Calculated properties

Compound, Symmetry, Case, Method, Calculated band gap [eV]
Ba2Au2Zn, C2/m, -0.8% biaxial strain in the (001) plane, HSE03, 0.00